Computed values

amorphous MgSiO3, reaction Mg-O + H2 → Mg-H + H-O of one molecule with one Mg-O bond, at one 2.02 Å bond picked for a low product, with the attacked Mg bonded to 5 O, and the leaving O to 1 Si and 2 Mg at angles of 91° and 137° to the bond; r2SCAN+rVV10 (remark: a learned potential made the glass; other bonds change too; counted from a lower form of the glass); zero-point correction to the energy of the molecule beside the bond before it reacts (relative to the free gas and the empty glass): 0.12 eV; zero-point correction to the transition-state energy (relative to the free gas and the empty glass): 0.14 eV; zero-point correction to the reaction energy (from the free gas and the empty glass): 0.23 eV
vitreous Ta₂O₅, reaction Ta-O + HBr → Ta-Br + H-O of one molecule with one Ta-O bond, one 1.9 Å bond screened for low saddle-point and product energies, nearest neighbours 5 O for the attacked Ta and 2 Ta for the leaving O, whose bond angle is 147°; r2SCAN+rVV10 (remark: a learned potential made the glass); zero-point correction to the energy of the molecule beside the bond before it reacts (relative to the free gas and the empty glass): 0.07 eV
Si-rich a-SiN:H with 13 at.% H (Si₅₂N₅₆H₁₆ model), reaction Si-N + HCl → Si-Cl + H-N of one molecule with one Si-N bond, attack on Si bonded to 4 N, cleaving one typical 1.71 Å bond to N that links 3 Si, at 105° and 117° to that bond; r2SCAN+rVV10 (remark: the glass is a bond-switching model); zero-point correction to the energy of the molecule beside the bond before it reacts (relative to the free gas and the empty glass): 0.06 eV
organosilicate glass (SiCOH) with one methyl group to three Si (modelled as Si30C10O55H30), reaction Si-CH3 + CH3OH → Si-OCH3 + CH4 of one molecule with one Si-CH3 bond, at one 1.83 Å bond picked as typical, with the attacked Si bonded to O at 1.61, O at 1.63, O at 1.65 and C at 1.83 Å, and the leaving C to 3 H and 1 Si at angles of 110°, 111° and 112° to the bond; r2SCAN+rVV10 (remark: the glass is a bond-switching model); zero-point correction to the energy of the molecule beside the bond before it reacts (relative to the free gas and the empty glass): 0.03 eV; zero-point correction to the transition-state energy (relative to the free gas and the empty glass): -0.05 eV; zero-point correction to the reaction energy (from the free gas and the empty glass, with the by-product removed to the gas): -0.02 eV
vitreous As₂Se₃, reaction As-As + HF → As-F + H-As of one molecule with one As-As bond, one 2.57 Å site chosen for a low transition-state energy, attacked As having 2 Se and 1 As nearest neighbours, leaving As having 2 Se and 1 As, at angles of 93° and 104° to the bond; r2SCAN+rVV10 (remark: a learned potential made the glass); zero-point correction to the energy of the molecule beside the bond before it reacts (relative to the free gas and the empty glass): 0.04 eV; zero-point correction to the reaction energy (from the free gas and the empty glass): 0.00 eV
organosilicate glass (SiCOH) with 25% of its bridges as Si-CH₂-Si (Si₃₂C₁₆O₄₈H₃₂ model), reaction Si-O + CH3OH → Si-OCH3 + H-O of one molecule with one Si-O bond, single site chosen for a low-energy transition state: bond length 1.64 Å, Si under attack with 3 O and 1 C neighbors, departing O with 2 Si neighbors and a bond angle of 131°; r2SCAN+rVV10 (remark: the glass is a bond-switching model); zero-point correction to the energy of the molecule beside the bond before it reacts (relative to the free gas and the empty glass): 0.05 eV; zero-point correction to the reaction energy (from the free gas and the empty glass): 0.09 eV
vitreous Hf₂Si₂O₅N₂, reaction Si-N + H2 → Si-H + H-N of one molecule with one Si-N bond, at one 1.74 Å bond picked as typical, with the attacked Si bonded to 1 O and 3 N, and the leaving N to 2 Si and 1 Hf at angles of 91° and 138° to the bond; r2SCAN+rVV10 (remark: a learned potential made the glass); zero-point correction to the energy of the molecule beside the bond before it reacts (relative to the free gas and the empty glass): 0.11 eV
a-SiOCN (11 at.% H, Si₄₀O₄₀N₁₈C₁₀H₁₄ supercell), reaction Si-O + HBr → Si-Br + H-O of one molecule with one Si-O bond, one bond selected for low E_TS, r = 1.63 Å, CN(attacked Si) = 4 O, CN(leaving O) = 2 Si, θ(Si–O–Si) = 156°; r2SCAN+rVV10 (remark: the glass is a bond-switching model); zero-point correction to the energy of the molecule beside the bond before it reacts (relative to the free gas and the empty glass): 0.04 eV; zero-point correction to the transition-state energy (relative to the free gas and the empty glass): 0.10 eV; zero-point correction to the reaction energy (from the free gas and the empty glass): 0.15 eV
vitreous CaMgSi₂O₆, reaction Si-O + HF → Si-F + H-O of one molecule with one Si-O bond, single typical site, bond length 1.67 Å, target Si coordination: 4 O, leaving O coordination: 2 Si and 1 Ca, angles to the bond at O: 88°, 111°; r2SCAN+rVV10 (remark: a learned potential made the glass; other bonds change too); zero-point correction to the energy of the molecule beside the bond before it reacts (relative to the free gas and the empty glass): 0.05 eV; zero-point correction to the reaction energy (from the free gas and the empty glass): 0.12 eV
vitreous Y₂Si₂O₇, reaction Si-O + HF → Si-F + H-O of one molecule with one Si-O bond, one scissile bond (1.57 Å, chosen for a low TS), attacked Si center bound to 4 O, leaving-group O to 1 Si and 2 Y at 125° and 140° to the scissile bond; r2SCAN+rVV10 (remark: a learned potential made the glass; other bonds change too); zero-point correction to the energy of the molecule beside the bond before it reacts (relative to the free gas and the empty glass): 0.08 eV
amorphous SrTiO3, reaction Ti-O + NH3 → Ti-NH2 + H-O of one molecule with one Ti-O bond, at one 1.98 Å bond picked for a low transition state and for a low product, with the attacked Ti bonded to 5 O, and the leaving O to 3 Ti and 1 Sr at angles of 96°, 107° and 156° to the bond; r2SCAN+rVV10 (remark: a learned potential made the glass; other bonds change too); zero-point correction to the energy of the molecule beside the bond before it reacts (relative to the free gas and the empty glass): 0.14 eV